At the HSE06 level, LuO3Rb3 (C2/m) shows a mean atomic volume of 23.7 Å³/atom.
According to r2SCAN, Ti2O3 (C2/m) has a ρ of 4.54 g/cc, a formation energy ΔE_cp relative to the most competing phases of 54 meV atom⁻¹, an E_coh of 6.69 eV/atom and a DOS(E_F) of 0.41 per eV per atom. When Ti2O3 (R-3c) is measured, the cohesive energy is 6.641 eV per atom (heats of formation). When Ti2O3 (corundum, R-3c) is measured, the density is 4.574 g/cm³ (298 K, X-ray diffraction).
At the r2SCAN+U level, KCuMnF6 (I4/mmm) shows a heat of formation of -2.55 eV/atom.
At the r2SCAN+rVV10 level, BiMnNa (P4/nmm) shows a ρ of 6.18 g/cc, a formation energy ΔE_cp relative to the most competing phases of -79 meV atom⁻¹ and an E_coh of 2.72 eV/atom.
At the r2SCAN+U level, CeNb3O9 (Ima2) shows a heat of formation of -3.19 eV/atom.
According to r2SCAN+rVV10, IrSSn (Pca21) has a mean atomic volume of 18.6 Å³/atom.
At the r2SCAN+rVV10 level, caesium tetraiodoaluminate (CsAlI4) (I-4) shows a mean atomic volume of 43.4 Å³/atom.
According to r2SCAN, K3AlH6 (P21/c) has a ρ of 1.65 g/cc and an E_coh of 2.32 eV/atom.
According to DD-r2SCANH with spin-orbit coupling, germanium(II) oxide (GeO) (R3m) has an E_g^dir − E_g (DD-r2SCANH) of 0.17 eV.
According to PBE, CoH5Zr2 (I4cm) has an elastic shear modulus of 67 GPa and an elastic modulus (E) of 174 GPa.
According to r2SCAN, F7IMn (C2/m) has a net magnetization of 0.00 μB/atom.
At the PBE level, Co3HfNi2 (P6/mmm) shows a ρ of 10.22 g/cc, a formation energy ΔE_cp relative to the most competing phases of 99 meV atom⁻¹, an E_coh of 5.36 eV/atom and a DOS(E_F) of 1.08 per eV per atom.